First-principles data

We ran PET-OMat-S (machine-learned potential) on SrCaMg4Sb4 in P2/m and found that its heat of formation is -0.7 eV/atom.
We ran PBEsol on BiAs (bismuth arsenide) in R3m (remark: without LO-TO splitting) and found that its highest phonon wavenumber at q = 0 (without LO–TO splitting) is 147 cm-1.
When Hf2Ni2Al in P4/mbm ((001) biaxial strain, ε = +1.6%) is calculated with rSCAN, the density of states N(E) averaged over approximately EF ± 0.2 eV is 0.540 states/eV per atom.
We ran LAK on LuNbTe2 in P-3m1 and found that its density of states N(E) averaged over approximately EF ± 0.2 eV is 0.392 states/eV per atom and its mean Fermi velocity ⟨vF⟩ is 3.190 10⁵ m/s.